Calculated properties

1. the transition state of the gas-phase protolysis WOClI3 + HI → WOI4 + HCl, singlet path: ωB97X-D3(BJ) W-Cl distance (breaking bond) 2.56 Å, W-Cl Mayer bond order (breaking bond) 0.69, H-I distance (breaking bond) 1.71 Å, H-I Mayer bond order (breaking bond) 0.71, W-I distance (forming bond) 2.95 Å, W-I Mayer bond order (forming bond) 0.52
2. gas-phase formation of WO(NH2)3Cl and HCl from WO(NH2)2Cl2 and NH3 by protonolysis: ωB97X-D3(BJ) W-Cl distance (reacting bond in the first reactant) 2.44 Å, W-Cl Mayer bond order (reacting bond in the first reactant) 0.80, Hirshfeld charge on the W in the first reactant 0.72 e, H-N distance (reacting bond in the second reactant) 1.01 Å, H-N Mayer bond order (reacting bond in the second reactant) 1.00
3. intermediate complex on the reactant side of the transition state for the gas-phase insertion WCl5 + SiHCl → W(SiHCl2)Cl4, 2S+1 = 2: ωB97X-D3(BJ) W-Cl distance (bond that the reaction breaks) 2.52 Å, W-Cl Mayer bond order (bond that the reaction breaks) 0.49, W-Si distance (bond that the reaction forms) 3.13 Å, W-Si Mayer bond order (bond that the reaction forms) 0.20, Si-Cl distance (bond that the reaction forms) 2.24 Å, Si-Cl Mayer bond order (bond that the reaction forms) 0.78
4. the transition state of the gas-phase protolysis WCl6 + CH3CH2OH → W(CH3CH2O)Cl5 + HCl, singlet path: ωB97X-V W-Cl distance (breaking bond) 3.04 Å, W-Cl Mayer bond order (breaking bond) 0.43, H-O distance (breaking bond) 1.19 Å, H-O Mayer bond order (breaking bond) 0.41, W-O distance (forming bond) 2.03 Å, W-O Mayer bond order (forming bond) 0.74
5. gas-phase ligand exchange between WH3Cl2 and SiH4 to form WH4Cl and SiH3Cl: ωB97X-D3(BJ) W-Cl distance (reacting bond in the first reactant) 2.24 Å, W-Cl Mayer bond order (reacting bond in the first reactant) 1.19, Hirshfeld charge on the W in the first reactant 0.41 e, Si-H distance (reacting bond in the second reactant) 1.48 Å, Si-H Mayer bond order (reacting bond in the second reactant) 0.96, Hirshfeld charge on the Si in the second reactant 0.29 e
6. transition state of the gas-phase ligand metathesis of WO2Cl2 with GeH4 yielding WH(O)2Cl and GeH3Cl, on the singlet potential energy surface: ωB97X-D3(BJ) W-Cl distance (breaking bond) 2.49 Å, W-Cl Mayer bond order (breaking bond) 0.58, Ge-H distance (breaking bond) 1.82 Å, Ge-H Mayer bond order (breaking bond) 0.38, W-H distance (forming bond) 1.79 Å, W-H Mayer bond order (forming bond) 0.50
7. gas-phase formation of W(NH2)2Cl4 and HCl from W(NH2)Cl5 and NH3 by protonolysis: ωB97X-D3(BJ) W-Cl distance (reacting bond in the first reactant) 2.30 Å, W-Cl Mayer bond order (reacting bond in the first reactant) 1.11, Hirshfeld charge on the W in the first reactant 0.59 e, H-N distance (reacting bond in the second reactant) 1.01 Å, H-N Mayer bond order (reacting bond in the second reactant) 1.00